Computed values

β-Li3PO4 [Pmn21], gap: HSE06, wavelength: 589, thickness: 500
functional: r2SCAN
theoretical Kane energy of the transition across the least direct gap: 0.00 eV

zinc disulfate (ZnS$_{2}$O$_{7}$) [P2$_{1}$, monoclinic], gap: HSE06, wavelength: 589, thickness: 500
functional: r2SCAN
theoretical Kane energy of the transition across the least direct gap: 0.00 eV